[PBEsol] L21 ScCu2In: crystal density = 7.542 g/cm³, mean NN distance = 2.737 Å, cell length a = 6.322 Å, mean bond length between the Sc site and its 8 nearest neighbours = 2.737 Å; vs measured: a = 6.362 Å (MnCu2Al type)
[r2SCAN] orthorhombic Cu2GeO3 [Imm2]: crystal density = 5.788 g/cm³, mean NN distance = 1.822 Å, cell length a = 2.998 Å, length of lattice vector b = 10.92 Å, lattice constant c = 4.342 Å, mean bond length between the O site and its 4 nearest neighbours = 2.060 Å
[r2SCAN] chalcopyrite BeSiAs2: crystal density = 4.091 g/cm³, mean NN distance = 2.285 Å, cell length a = 5.338 Å, lattice constant c = 10.65 Å, mean bond length between the As site and its 4 nearest neighbours = 2.311 Å
[PBEsol] trigonal ScTiN [P3m1]: crystal density = 4.291 g/cm³, mean NN distance = 2.110 Å, cell length a = 3.076 Å, lattice constant c = 5.045 Å, mean bond length between the Ti site and its 3 nearest neighbours = 2.073 Å
[r2SCAN] Hf2Sn [P63/mmc]: crystal density = 12.35 g/cm³, mean NN distance = 2.909 Å, cell length a = 4.998 Å, lattice constant c = 5.912 Å, Hf-site bond distance averaged over the first neighbor shell = 3.153 Å
[r2SCAN] In3GaN4 [I-42m]: crystal density = 6.762 g/cm³, mean NN distance = 2.038 Å, cell length a = 4.877 Å, lattice constant c = 9.707 Å, mean bond length between the N site and its 4 nearest neighbours = 2.112 Å
[HSE06] monoclinic ordered Cd0.2Hg0.2Zn0.6S0.6Te0.4 [Cm]: crystal density = 5.623 g/cm³, mean NN distance = 2.458 Å, cell length a = 13.76 Å, length of lattice vector b = 4.162 Å, lattice constant c = 10.20 Å, conventional unit-cell parameter β = 119.5 degrees
[r2SCAN] monoclinic rubidium hydrogen sulfide [P2_1/m]: crystal density = 2.469 g/cm³, mean NN distance = 1.920 Å, cell length a = 4.588 Å, length of lattice vector b = 5.141 Å, lattice constant c = 6.899 Å, conventional unit-cell parameter β = 101.5 degrees
[r2SCAN] tetragonal HfRu2Cd [P4/mmm]: crystal density = 12.49 g/cm³, mean NN distance = 2.773 Å, cell length a = 4.458 Å, lattice constant c = 3.298 Å, mean bond length between the Cd site and its 8 nearest neighbours = 2.773 Å
[r2SCAN] L12 Ni3Co: crystal density = 9.192 g/cm³, mean NN distance = 2.467 Å, cell length a = 3.489 Å, mean bond length between the Co site and its 12 nearest neighbours = 2.467 Å
[r2SCAN] rhombohedral BaSrPdGa [R3m], under 6 GPa pressure: crystal density = 6.704 g/cm³, mean NN distance = 2.921 Å, minimum first-shell distance around Ga = 2.686 Å, first-shell Ga bond distance (max.) = 2.686 Å, change in cell volume = -32.33 %
[r2SCAN] spinel MgV2O4, +1.6% [001] uniaxial strain (remark: not the ground state): crystal density = 4.269 g/cm³, mean NN distance = 1.976 Å, minimum first-shell distance around O = 1.960 Å, first-shell O bond distance (max.) = 2.029 Å, average strain perpendicular to the loading direction = -0.701 %; vs measured: unstrained MgV2O4 (spinel, Fd-3m): density 4.246 g/cm³ (X-ray density)
[r2SCAN] Ca2SeH2 [I4/mmm]: crystal density = 3.187 g/cm³, mean NN distance = 2.452 Å, cell length a = 3.745 Å, lattice constant c = 11.97 Å, mean bond length between the Ca site and its 4 nearest neighbours = 2.278 Å
[PBEsol] monoclinic ordered Sr3As1.5P0.5 [Cm]: crystal density = 4.181 g/cm³, mean NN distance = 3.098 Å, cell length a = 16.11 Å, length of lattice vector b = 5.175 Å, lattice constant c = 8.960 Å, conventional unit-cell parameter β = 123.8 degrees
[r2SCAN] tetragonal BeHgSn2As4 [I-4]: crystal density = 6.160 g/cm³, mean NN distance = 2.420 Å, cell length a = 5.846 Å, lattice constant c = 11.78 Å, mean bond length between the Hg site and its 4 nearest neighbours = 2.626 Å
[r2SCAN] monoclinic AgHgInS3 [Cm]: crystal density = 5.722 g/cm³, mean NN distance = 2.487 Å, cell length a = 13.72 Å, length of lattice vector b = 4.099 Å, lattice constant c = 5.929 Å, conventional unit-cell parameter β = 115.3 degrees
[r2SCAN] orthorhombic Ti3Ag5 [Amm2]: crystal density = 8.271 g/cm³, mean NN distance = 2.837 Å, cell length a = 4.679 Å, length of lattice vector b = 5.700 Å, lattice constant c = 10.28 Å, avg. distance from Ti to its 12 NNs = 2.896 Å
[r2SCAN] monoclinic Ni4LiCu [P2/m]: crystal density = 7.832 g/cm³, mean NN distance = 2.429 Å, avg. distance from Cu to its 12 NNs = 2.483 Å, avg. distance from Li to its 12 NNs = 2.501 Å
[r2SCAN] tetragonal Ni6Ga4MgAl [I4/mmm]: crystal density = 7.777 g/cm³, mean NN distance = 2.483 Å, cell length a = 4.109 Å, lattice constant c = 17.26 Å, mean bond length between the Mg site and its 14 nearest neighbours = 2.708 Å
[r2SCAN] Cu2SO [Fmmm]: crystal density = 5.135 g/cm³, mean NN distance = 2.045 Å, cell length a = 6.206 Å, length of lattice vector b = 6.521 Å, lattice constant c = 11.20 Å, avg. distance from O to its 4 NNs = 2.051 Å
[r2SCAN] triclinic KSnSe2S [P-1]: crystal density = 3.749 g/cm³, mean NN distance = 2.619 Å, cell length a = 6.943 Å, length of lattice vector b = 6.984 Å, lattice constant c = 7.897 Å, mean nearest-neighbour (NN) separation for sulfur = 2.104 Å
[PBEsol] Pd6Cu2AuZn3 [Cmmm]: crystal density = 11.57 g/cm³, mean NN distance = 2.582 Å, cell length a = 4.147 Å, length of lattice vector b = 12.48 Å, lattice constant c = 6.424 Å, avg. distance from Au to its 12 NNs = 2.769 Å
[r2SCAN] cubic MgTiRhTl [F-43m]: crystal density = 9.274 g/cm³, mean NN distance = 2.805 Å, cell length a = 6.477 Å, mean bond length between the Tl site and its 8 nearest neighbours = 2.805 Å
[r2SCAN] tetragonal Mg2PdSi2 [P4/mbm]: crystal density = 4.191 g/cm³, mean NN distance = 2.530 Å, cell length a = 6.293 Å, lattice constant c = 4.226 Å, mean bond length between the Pd site and its 4 nearest neighbours = 2.453 Å